Relaxed structures from a DFT study of the aqueous oxidation of the Ge-H bond of GeH(SiH3)2-H (a cluster model of SiGe) by H2O2 with HCl; 3 further explicit waters, its parts already together, one-step oxidation

They can include metastable forms and fragments. Learned potentials proposed many of the starting structures.

The reactants' complex (1 Cl, 1 Ge, 17 H, 5 O and 2 Si atoms, singlet), relaxed in B3LYP-D4 in a continuum of water:
26
pbc="F F F"
Si 2.232 -0.412 -1.831
Ge 1.731 0.129 0.445
Si 1.839 2.491 0.793
H 0.329 -0.414 0.787
O -2.618 -0.438 1.924
O -1.578 -0.908 2.793
Cl -2.035 2.449 1.412
O -1.574 1.139 -1.354
O -2.228 -1.186 -0.558
O -0.444 -3.04 -0.608
H 1.205 0.197 -2.72
H 2.239 -1.88 -2.058
H 3.561 0.135 -2.208
H 2.738 -0.579 1.379
H 3.249 2.922 0.584
H 0.988 3.206 -0.19
H 1.437 2.869 2.171
H -0.799 -0.969 2.203
H -2.401 -0.993 0.421
H -2.441 0.556 1.837
H -0.659 1.258 -1.656
H -1.643 1.646 -0.503
H -1.487 -1.889 -0.61
H -1.896 -0.286 -0.949
H -0.042 -3.193 -1.478
H 0.298 -2.809 -0.026

The products' complex (1 Cl, 1 Ge, 17 H, 5 O and 2 Si atoms, singlet), relaxed in B3LYP-D4 in a continuum of water:
26
pbc="F F F"
Si 1.055 0.769 3.29
Ge 1.872 1.187 1.081
Si 0.336 1.977 -0.575
H -0.976 -1.453 -3.955
O -0.912 -0.803 -3.238
O 0.591 -1.194 0.794
Cl 3.139 3.092 1.335
O 1.326 -1.456 -1.822
O -3.023 -1.014 -1.515
O -2.083 -1.086 1.043
H 1.602 -0.514 3.798
H -0.427 0.69 3.249
H 1.458 1.87 4.2
H 2.967 0.229 0.586
H -0.176 3.291 -0.108
H -0.798 1.045 -0.76
H 1.051 2.164 -1.862
H -0.399 -1.18 0.908
H 0.914 -1.914 1.357
H 1.087 -1.385 -0.865
H 2.077 -0.854 -1.94
H -0.078 -1.033 -2.754
H -2.269 -0.924 -2.153
H -3.587 -0.244 -1.683
H -2.447 -1.019 0.122
H -2.303 -0.242 1.465

The reactants' complex (1 Cl, 1 Ge, 17 H, 5 O and 2 Si atoms, singlet), relaxed in B3LYP-D4 in a continuum of water:
26
pbc="F F F"
Si -3.205 -2.276 -1.097
Ge -2.081 -2.025 0.998
Si 0.223 -2.633 0.808
H -2.223 -0.567 1.482
O 1.419 1.526 1.475
O 0.178 0.808 1.507
Cl 1.733 2.571 -2.373
O -0.602 0.944 -1.006
O 0.955 3.706 0.411
O 2.818 0.561 -0.293
H -4.626 -1.848 -1.004
H -3.168 -3.696 -1.535
H -2.53 -1.449 -2.132
H -2.762 -2.927 2.053
H 0.318 -4.091 0.524
H 0.862 -1.901 -0.313
H 0.972 -2.354 2.059
H 1.209 2.513 1.083
H -0.134 0.831 0.543
H -0.653 0.07 -1.424
H 3.766 0.677 -0.116
H 0.09 1.429 -1.515
H 1.547 4.415 0.71
H 1.219 3.505 -0.525
H 2.602 1.167 -1.052
H 2.073 1.045 0.729
